| Compound | Symmetry | System | Theory | Result |
|---|---|---|---|---|
| In3 S6 Sc1 | I4₁/amd, No. 141 | temperature: 300 | r²SCAN | lattice thermal conductivity in its best direction at 300 K by the Boltzmann equation in r2SCAN 2.27 W/(m K); share of the heat-carrying phonons' scattering that is by four-phonon collisions at 300 K by the Boltzmann equation in r2SCAN 7.8 %; free path beyond which half of the heat is carried at 300 K by the Boltzmann equation in r2SCAN 71.4 nm; lattice thermal conductivity along a at 300 K by the Boltzmann equation in r2SCAN 2.23 W/(m K); lattice thermal conductivity along b at 300 K by the Boltzmann equation in r2SCAN 2.23 W/(m K); lattice thermal conductivity along c at 300 K by the Boltzmann equation in r2SCAN 2.27 W/(m K) |
| Ga4 Ge1 Sb2 Se1 | I-42m, No. 121 | - | r²SCAN | lattice thermal conductivity in its best direction at 300 K by the Boltzmann equation in r2SCAN 9.04 W/(m K) |